DFT results

At the r2SCAN meta-GGA level, Sn replacing Ga (site 2 of 2) in Ga3Al2B3P8 (space group P222) (site fraction 1/6) shows a calculated largest energy gap near the Fermi level of 1.025 eV and a calculated E_LUMO − E_HOMO of 0.000 eV. At the r2SCAN meta-GGA level, Sb replacing Te (site 1 of 3) in Cd8SSe2Te5 (space group Pmm2) (site fraction 1/10) shows a lattice constant a of 4.455 Å, a lattice constant b of 18.11 Å, a lattice parameter c of 6.387 Å, a mean distance between the dopant and its 4 nearest neighbours of 2.764 Å and a lattice volume change on a per-atom basis of -0.204 %. At the MACE-MPA-0 (machine-learned potential) level, HfZr3O8 (space group Pm) shows a polycrystalline shear wave velocity of 3.233 km s⁻¹ and a Debye temperature from elastic constants of 493.4 K. At the DFT-LDA level, the (100) surface of Zr2TiGe2 (space group P4/mbm) (10.4 Å film) shows a calculated band gap of 0.00 eV. At the MACE-MPA-0 (machine-learned potential) level, Co replacing Ge (site 1 of 2) in GeS2 (space group Fdd2) (site fraction 1/12) (remark: doubtful: it relaxed to a cell whose proportions differ from the given one's by over 8%) shows a substitution energy E_sub of 1.79 eV. At the HSE06 hybrid DFT level, MnMo5Ru2C4N4 (space group Cm) (middle dopant pair) (remark: doubtful: it includes the strain energy of another functional's geometry) shows an energy of the pair relative to the two isolated defects of -1.320 eV. At the B3PW91 level, Mg6CrWN8 (space group Cm) shows a calculated band gap of 3.09 eV. According to r2SCAN meta-GGA, a neutral Ca self-interstitial in intermetallic Ca3Au2Ga7 (space group C2/m) (36-site supercell, all Δμ = 0 relative to the elemental phases) has a formation energy E_f of 1.49 eV.